Task: estimate the DFT (r2SCAN) result for an O atom (bonded to 3 In; 2.84 Å from the defect) at an O vacancy holding one H (charge -1; as H on metal; the missing O was bonded to 1 In and 2 Ga; nearest metals Ga at 2.0 Å, Ga at 2.2 Å, In at 2.3 Å, In at 2.8 Å and In at 3.5 Å) in amorphous In-Ga-O with In:Ga = 1:1 (remark: such values missed their lab check; a learned potential made the glass; metals trap two of the electrons, and in HSE06 such forms are almost never as stable as charge +1; includes a lasting rearrangement of the glass).
Answer: ¹⁷O quadrupole coupling C_Q (eQV_zz/h) 5.76 MHz and electric field gradient asymmetry parameter 0.58

Q: What does LAK on r2SCAN geometries give for an O atom (bonded to 2 In, 1 Ga and 1 Zn at 1.92 to 2.22 Å) in non-crystalline In–Ga–Zn oxide with [In]:[Ga]:[Zn] = 2:1:2 (defect-free, quenched sample 7) (remark: such values missed their lab check; a learned potential made the glass)?
A: The ¹⁷O quadrupole coupling C_Q (eQV_zz/h) is -2.42 MHz.

Q: What does HSE06 on r2SCAN geometries give for an O atom (bonded to 3 In and 1 Zn; 3.51 Å from the defect) at an O vacancy (charge 0; the missing O was bonded to 2 In, 1 Ga and 1 Zn; nearest metals In at 1.7 Å, Ga at 1.8 Å, In at 2.7 Å, Zn at 2.7 Å and Ga at 3.6 Å) in non-crystalline In–Ga–Zn oxide with [In]:[Ga]:[Zn] = 3:1:2 (remark: such values missed their lab check; a learned potential made the glass)?
A: The ¹⁷O quadrupole coupling C_Q (eQV_zz/h) is -2.45 MHz.

Q: What does DFT (r2SCAN) give for an O atom (bonded to 1 In and 2 Ga; 2.57 Å from the defect) at interstitial H (charge +1; as a hydroxyl; nearest metals Ga at 2.4 Å, In at 2.8 Å, Ga at 2.8 Å, Ga at 3.0 Å and In at 3.1 Å) in amorphous In-Ga-Zn oxide (In:Ga:Zn = 1:4:1) (remark: such values missed their lab check; a learned potential made the glass)?
A: The ¹⁷O quadrupole coupling C_Q (eQV_zz/h) is 5.62 MHz and the electric field gradient asymmetry parameter is 0.33.

Task: estimate the LAK on r2SCAN geometries result for an O atom (bonded to 2 In and 2 Zn; 3.84 Å from the defect) at interstitial H (charge -1; as a hydroxyl; nearest metals Zn at 2.3 Å, Zn at 2.5 Å, In at 2.6 Å, In at 2.6 Å and In at 2.8 Å) in amorphous In-Zn-O with In:Zn = 1:2 (remark: such values missed their lab check; a learned potential made the glass; it may ionize in a larger cell; metals trap two of the electrons, and in HSE06 such forms are almost never as stable as charge +1; includes a lasting rearrangement of the glass).
Answer: ¹⁷O quadrupole coupling C_Q (eQV_zz/h) 2.76 MHz

Q: What does LAK on r2SCAN geometries give for an O atom (bonded to 3 In and 1 Zn; 3.24 Å from the defect) at interstitial H (charge +1; as a hydroxyl; nearest metals In at 2.5 Å, In at 2.6 Å, In at 2.6 Å, In at 2.8 Å and In at 3.1 Å) in non-crystalline In–Ga–Zn oxide with [In]:[Ga]:[Zn] = 10:1:1 (remark: such values missed their lab check; a learned potential made the glass; includes a lasting rearrangement of the glass)?
A: The ¹⁷O quadrupole coupling C_Q (eQV_zz/h) is 1.95 MHz.

Q: What does LAK on r2SCAN geometries give for an O atom (bonded to 2 Ga and 1 Zn; 2.56 Å from the defect) at an O vacancy holding one H (charge +1; as H on metal; the missing O was bonded to 1 In, 2 Ga and 1 Zn; nearest metals Ga at 2.0 Å, Zn at 2.1 Å, In at 2.3 Å, Ga at 2.4 Å and Ga at 3.4 Å) in amorphous In-Ga-Zn oxide (In:Ga:Zn = 2:3:1) (remark: such values missed their lab check; a learned potential made the glass; includes a lasting rearrangement of the glass; the sign means little, as η is near 1)?
A: The ¹⁷O quadrupole coupling C_Q (eQV_zz/h) is -4.01 MHz.

Q: What does LAK on r2SCAN geometries give for an O atom (bonded to 2 In and 2 Ga at 1.91 to 2.42 Å) in amorphous In-Ga-O with In:Ga = 2:1 (defect-free, quenched sample 4) (remark: such values missed their lab check; a learned potential made the glass)?
A: The ¹⁷O quadrupole coupling C_Q (eQV_zz/h) is 3.01 MHz.